{"compound": "tetragonal TbCu2Si2", "space_group": "I4/mmm", "method": "r2SCAN", "remark": "4f moments left out", "magnetization M [Bohr magnetons per atom]": 0.00}
{"compound": "monoclinic Nb12WO33", "space_group": "C2", "method": "r2SCAN", "magnetization M [Bohr magnetons per atom]": 0.00}
{"compound": "trigonal Ni2Cu4C", "space_group": "P-3m1", "method": "r2SCAN", "remark": "the magnetic order is undecided", "magnetization M [Bohr magnetons per atom]": 0.00}
{"compound": "MgNiTi3SnO10", "space_group": "P-1", "method": "HSE06", "remark": "the magnetic order is undecided", "magnetization M [Bohr magnetons per atom]": 0.12}
{"compound": "monoclinic In2Se5", "space_group": "C2/c", "method": "r2SCAN+rVV10", "magnetization M [Bohr magnetons per atom]": 0.00}
{"compound": "monoclinic ordered AlAs0.0625P0.9375", "space_group": "P2/m", "method": "r2SCAN", "magnetization M [Bohr magnetons per atom]": 0.00}
{"compound": "tetragonal PaPt8", "space_group": "I4/mmm", "method": "r2SCAN", "magnetization M [Bohr magnetons per atom]": 0.00}
{"compound": "tetragonal TiWCo2Ge2", "space_group": "I-42d", "method": "r2SCAN", "magnetization M [Bohr magnetons per atom]": 0.00}